rhombohedral NaNbN₂ [R-3m, No. 166]
functional: DFT-PBE
calculated energy gap: 1.0 eV

monoclinic Sc₃MgNi₂Si₄ [Cm, No. 8]
functional: DFT-r2SCAN
calculated energy gap: 0.0 eV

LuOCl [R-3m]
functional: HSE06+D3
calculated energy gap: 6.0 eV

LiBe(CO3)F [Cc]
functional: DFT-HSE06
calculated energy gap: 8.1 eV

Ca2Tb3GaSi2 [Cmcm]
functional: DFT-r2SCAN
remark: 4f levels left out
calculated energy gap: 0.0 eV

rhombohedral Sr₂PCl [R-3m, No. 166]
functional: DFT-HSE06
calculated energy gap: 2.2 eV

monoclinic lithium metahafnate (Li₂HfO₃) [C2/c, No. 15]
functional: DFT-HSE06
calculated energy gap: 6.1 eV

tetragonal RaCu₂S₂ [I4/mmm, No. 139]
functional: DFT-HSE06
calculated energy gap: 1.7 eV